Simulation summary

ordered NbSe0.75S1.25 in P3m1 was studied in GFN1-xTB (tight binding) (remark: doubtful: it relaxed to a cell whose proportions differ from the given one's by over 8%; without LO-TO splitting), where its maximum zone-center phonon frequency (no LO-TO splitting) equals 374 1/cm.

Cd2Zn4S5Te in P3 was studied in PET-OMAD-S (machine-learned potential) (remark: without LO-TO splitting), where its maximum zone-center phonon frequency (no LO-TO splitting) equals 319 1/cm.

Within r²SCAN, Co2Pd2Fe in I4mm (remark: doubtful: it relaxed to a cell whose proportions differ from the given one's by over 8%; without LO-TO splitting) is found to have a maximum zone-center phonon frequency (no LO-TO splitting) of 259 1/cm.

La3In4Ge2 in C2/m was studied in GGA-PBEsol (remark: without LO-TO splitting), where its maximum zone-center phonon frequency (no LO-TO splitting) equals 194 1/cm.

Cr4Cd2CAs in P-3m1 was studied in PET-OMat-S (machine-learned potential) (remark: not the ground state; doubtful: it relaxed to a cell whose proportions differ from the given one's by over 8%; without LO-TO splitting), where its maximum zone-center phonon frequency (no LO-TO splitting) equals 632 1/cm.

Within PET-OMAD-S (machine-learned potential), Sr2W2N5 in C2/m (remark: without LO-TO splitting) is found to have a maximum zone-center phonon frequency (no LO-TO splitting) of 928 1/cm.

MoCo2IrSi5 in Cm was studied in MACE-MPA-0 (machine-learned potential) (remark: without LO-TO splitting), where its maximum zone-center phonon frequency (no LO-TO splitting) equals 365 1/cm.

Within EAM (force field), W2Cu5Pt7Au2 in I-42m (remark: without LO-TO splitting) is found to have a maximum zone-center phonon frequency (no LO-TO splitting) of 202 1/cm.

Within GGA-PBEsol, PdCu15 in P-6m2 (remark: without LO-TO splitting) is found to have a maximum zone-center phonon frequency (no LO-TO splitting) of 278 1/cm.

AgHg5Cu in I4mm was studied in MACE-MPA-0 (machine-learned potential) (remark: without LO-TO splitting), where its maximum zone-center phonon frequency (no LO-TO splitting) equals 112 1/cm.

Within HSE06, Cr7Si in Pm-3 (remark: without LO-TO splitting) is found to have a maximum zone-center phonon frequency (no LO-TO splitting) of 413 1/cm.

Cs2SeI6 in Fm-3m was studied in r2SCAN+D3(BJ)-ATM (remark: without LO-TO splitting), where its maximum zone-center phonon frequency (no LO-TO splitting) equals 177 1/cm.